First-principles data

formula, symmetry, case, functional, remark, result
trigonal ordered GaAs0.5Sb0.5, "P3m1, no. 156", under biaxial strain of +3% in the (0001) plane, r²SCANh, doubtful: it includes the strain energy of another functional's geometry, ΔE vs. the undeformed cell 35.35 meV atom⁻¹
cubic diamond (carbon), -, "ε_biax = +1% in the (111) plane, all other strains zero", PBEsol, -, ΔE vs. the undeformed cell 4.255 meV atom⁻¹; average of the two in-plane principal stresses (tension taken as positive) 12.26 GPa
monoclinic Ga2Al2N2AsP, "P2, no. 3", under biaxial strain of +1.5% in the (001) plane, MACE-MPA-0 (machine-learned potential), doubtful: it relaxed to a cell whose proportions differ from the given one's by over 8%, ΔE vs. the undeformed cell 2.660 meV atom⁻¹; average of the two in-plane principal stresses (tension taken as positive) 1.780 GPa
wurtzite GaSb, P63mc, -1% biaxial strain in the (10-10) plane, r²SCAN, -, ΔE vs. the undeformed cell 2.237 meV atom⁻¹; average of the two in-plane principal stresses (tension taken as positive) -1.220 GPa